formula & symmetry & case & method & remark & result \\
\hline
SiC & P6$_{3}$mc & 4H, biaxial tension, ε$_{xx}$ = ε$_{yy}$, σ$_{zz}$ = 0, z ⊥ (11$\bar{2}$0) & DFT (PBEsol) & - & mean in-plane true stress (at 0.8% biaxial strain) 4.30 GPa; mean in-plane true stress (at 2% biaxial strain) 10.4 GPa; mean in-plane true stress (at 4% biaxial strain) 19.5 GPa; mean in-plane true stress (at 6% biaxial strain) 27.2 GPa; mean in-plane true stress (at 8% biaxial strain) 33.5 GPa; mean in-plane true stress (at 10% biaxial strain) 38.4 GPa \\
Mo & Im-3m & in biaxial tension in (100), equal strains in the plane, free along its normal & r2SCAN meta-GGA & - & mean in-plane true stress (at 9% biaxial strain) 30.3 GPa; mean in-plane true stress (at 9.5% biaxial strain) 29.3 GPa; mean in-plane true stress (at 10% biaxial strain) 25.6 GPa \\
Ta & Im$\bar{3}$m & biaxial tension, ε$_{xx}$ = ε$_{yy}$, σ$_{zz}$ = 0, z ⊥ (110) & RPBE & - & mean in-plane true stress (at 0.8% biaxial strain) 2.06 GPa; mean in-plane true stress (at 2% biaxial strain) 4.85 GPa; mean in-plane true stress (at 4% biaxial strain) 8.03 GPa; mean in-plane true stress (at 6% biaxial strain) 10.2 GPa \\
Ga$_{2}$O$_{3}$ & C2/m & β-gallia type, b < c < a setting, β = 104°, biaxially strained with ε$_{xx}$ = ε$_{yy}$ ≥ 0 and σ$_{zz}$ = 0, z normal to (001) & DFT (PBEsol) & - & mean in-plane true stress (at 0.8% biaxial strain) 2.62 GPa; mean in-plane true stress (at 2% biaxial strain) 6.49 GPa; mean in-plane true stress (at 4% biaxial strain) 12.5 GPa \\
TiN & Fm$\bar{3}$m & biaxial tension, ε$_{xx}$ = ε$_{yy}$, σ$_{zz}$ = 0, z ⊥ (110) & r2SCAN meta-GGA & run without spin, though a magnetic state lies lower at the highest stress; past the first instability in r2SCAN & mean in-plane true stress (at 10% biaxial strain) 43.7 GPa; mean in-plane true stress (at 12% biaxial strain) 48.8 GPa; mean in-plane true stress (at 14% biaxial strain) 52.9 GPa; mean in-plane true stress (at 16% biaxial strain) 56.2 GPa; mean in-plane true stress (at 18% biaxial strain) 58.5 GPa; mean in-plane true stress (at 20% biaxial strain) 60.0 GPa \\
MoSi$_{2}$ & I4/mmm & C11b structure, equibiaxial tension in the (110) plane, out-of-plane stress relaxed & DFT (PBEsol) & - & mean in-plane true stress (at 0.8% biaxial strain) 4.31 GPa; mean in-plane true stress (at 2% biaxial strain) 10.1 GPa; mean in-plane true stress (at 4% biaxial strain) 17.9 GPa; mean in-plane true stress (at 6% biaxial strain) 23.9 GPa; mean in-plane true stress (at 8% biaxial strain) 28.4 GPa \\
SiO$_{2}$ & P3$_{1}$21 & α-quartz form, balanced biaxial tensile strain parallel to (10$\bar{1}$0), with Poisson relaxation along the normal & r2SCAN meta-GGA & - & mean in-plane true stress (at 14% biaxial strain) 23.2 GPa; mean in-plane true stress (at 16% biaxial strain) 26.8 GPa; mean in-plane true stress (at 18% biaxial strain) 30.0 GPa; mean in-plane true stress (at 20% biaxial strain) 32.8 GPa; mean in-plane true stress (at 22% biaxial strain) 35.4 GPa; mean in-plane true stress (at 22.5% biaxial strain) 35.5 GPa \\
Ru & P63/mmc & in biaxial tension in (10-10), equal strains in the plane, free along its normal & DFT (PBEsol) & past the first instability in r2SCAN & mean in-plane true stress (at 15% biaxial strain) 44.7 GPa; mean in-plane true stress (at 16% biaxial strain) 42.6 GPa \\
Si$_{3}$N$_{4}$ & P6$_{3}$/m & β-Si$_{3}$N$_{4}$ prototype, balanced biaxial tensile strain in (10$\bar{1}$0), Poisson relaxation allowed along the normal & DFT (PBEsol) & past the peak, where the crystal may have given way & mean in-plane true stress (at 12% biaxial strain) 32.3 GPa \\
TiSi$_{2}$ & Fddd & C54 structure, axes b < a < c, in biaxial tension in (010), equal strains in the plane, free along its normal & RPBE & - & mean in-plane true stress (at 0.8% biaxial strain) 2.67 GPa; mean in-plane true stress (at 2% biaxial strain) 6.27 GPa; mean in-plane true stress (at 4% biaxial strain) 11.2 GPa; mean in-plane true stress (at 6% biaxial strain) 14.9 GPa; mean in-plane true stress (at 8% biaxial strain) 17.5 GPa \\
GaAs & F-43m & in biaxial tension in (100), equal strains in the plane, free along its normal & DFT (PBEsol) & - & mean in-plane true stress (at 0.8% biaxial strain) 0.89 GPa; mean in-plane true stress (at 2% biaxial strain) 2.12 GPa; mean in-plane true stress (at 4% biaxial strain) 3.93 GPa; mean in-plane true stress (at 6% biaxial strain) 5.48 GPa; mean in-plane true stress (at 8% biaxial strain) 6.77 GPa; mean in-plane true stress (at 10% biaxial strain) 7.82 GPa \\
NiSi & Pnma & structure type MnP, b < a < c, biaxial tension with ε$_{xx}$ = ε$_{yy}$ and σ$_{zz}$ = 0, z ⊥ (010) & r2SCAN meta-GGA & not well converged with the k-mesh, so an early peak may not be real & mean in-plane true stress (at 4% biaxial strain) 3.22 GPa; mean in-plane true stress (at 6% biaxial strain) 5.11 GPa; mean in-plane true stress (at 8% biaxial strain) 7.10 GPa; mean in-plane true stress (at 10% biaxial strain) 10.5 GPa; mean in-plane true stress (at 12% biaxial strain) 14.4 GPa; mean in-plane true stress (at 14% biaxial strain) 17.9 GPa \\